Simulation summary

CuAl2 [I4/mcm], free-standing 1.1 nm thick (100) film, 11 atomic layers, both faces Al-terminated and cut 1.09 Å above the next Al layer, with 3.5 O atoms/nm² adsorbed in an ordered layer on the top face, 300 K, current along [001] / DFT (r2SCAN) (remark: not checked against measurements; partly reconstructed from the ideal cut) / conductance per unit width in the ballistic limit: 6.87 G₀/nm / area-normalized ballistic conductance: 0.484 ×10¹⁵ S/m² / conductance per unit cross section relative to bulk in the ballistic limit: 0.434 / σ/σ_bulk in the constant relaxation time approximation with τ = τ_bulk: 0.263 / ballistic conductance relative to the clean film along the same crystal direction: 0.516
Cu [Fm-3m, cubic], free-standing (110) nanofilm (thickness 1.14 nm), slab of 9 atomic layers, ordered O adlayer (5.5 atoms/nm²) on the top surface, 300 K, transport along [001] / DFT (r2SCAN) (remark: not checked against measurements) / conductance per unit width in the ballistic limit: 9.12 G₀/nm / area-normalized ballistic conductance: 0.621 ×10¹⁵ S/m² / conductance per unit cross section relative to bulk in the ballistic limit: 0.561 / σ/σ_bulk in the constant relaxation time approximation with τ = τ_bulk: 0.323 / ballistic conductance relative to the clean film along the same crystal direction: 0.645
Mo3Si [Pm-3n, cubic], free-standing (110) nanofilm (thickness 1.12 nm), 13 atomic planes, both outermost planes Si, [001] transport at 300 K / DFT (r2SCAN) (remark: not checked against measurements) / conductance per unit width in the ballistic limit: 8.35 G₀/nm / area-normalized ballistic conductance: 0.576 ×10¹⁵ S/m² / conductance per unit cross section relative to bulk in the ballistic limit: 0.698 / σ/σ_bulk in the constant relaxation time approximation with τ = τ_bulk: 0.490
Cu2Al3 [P-3m1], free-standing 2.91 nm thick (10-10) film, 25 atomic layers, both faces Al-terminated, 300 K, current along [0001] / PBEsol on rescaled r2SCAN geometries (remark: not checked against measurements) / conductance per unit width in the ballistic limit: 14.0 G₀/nm / area-normalized ballistic conductance: 0.372 ×10¹⁵ S/m² / conductance per unit cross section relative to bulk in the ballistic limit: 0.650 / σ/σ_bulk in the constant relaxation time approximation with τ = τ_bulk: 0.412
Al2Sc [Fd-3m], free-standing 1.07 nm thick (100) film, 11 atomic layers, both faces Al-terminated, 300 K, current along the less conductive in-plane <110> axis / DFT (r2SCAN) (remark: not checked against measurements) / G_ball/W (ΔE_F = -0.2 eV): 4.68 G₀/nm / G_ball/W (ΔE_F = -0.1 eV): 5.10 G₀/nm / G_ball/W (ΔE_F = +0.1 eV): 5.13 G₀/nm / G_ball/W (ΔE_F = +0.2 eV): 5.85 G₀/nm
Co [Fm-3m, cubic], free-standing (110) nanofilm (thickness 1.1 nm), 9-atomic-layer film with current flowing along [1-10] at 300 K / RPBE on rescaled PBEsol geometries (remark: not checked against measurements; a lower magnetic state may have been missed) / conductance per unit width in the ballistic limit: 19.2 G₀/nm / area-normalized ballistic conductance: 1.32 ×10¹⁵ S/m² / conductance per unit cross section relative to bulk in the ballistic limit: 0.827 / σ/σ_bulk in the constant relaxation time approximation with τ = τ_bulk: 0.838 / majority-spin fraction of the ballistic conductance: 42 %
WC [P-6m2], free-standing 1.28 nm thick (0001) film, 9 atomic layers, both faces W-terminated, with 6.8 N atoms/nm² adsorbed in an ordered layer on the top face, 300 K, current along [1-100] / DFT (r2SCAN) (remark: not checked against measurements) / conductance per unit width in the ballistic limit: 7.36 G₀/nm / area-normalized ballistic conductance: 0.446 ×10¹⁵ S/m² / conductance per unit cross section relative to bulk in the ballistic limit: 1.69 / σ/σ_bulk in the constant relaxation time approximation with τ = τ_bulk: 1.35 / ballistic conductance relative to the clean film along the same crystal direction: 1.13
HfN [Fm-3m, cubic], free-standing (110) nanofilm (thickness 0.64 nm), 4-atomic-layer film with current flowing along [001] at 300 K / RPBE on rescaled r2SCAN geometries (remark: not checked against measurements; functionals differ widely on its moments; another spin state competes) / conductance per unit width in the ballistic limit: 6.01 G₀/nm / area-normalized ballistic conductance: 0.723 ×10¹⁵ S/m² / conductance per unit cross section relative to bulk in the ballistic limit: 0.693 / σ/σ_bulk in the constant relaxation time approximation with τ = τ_bulk: 0.398 / majority-spin fraction of the ballistic conductance: 49 %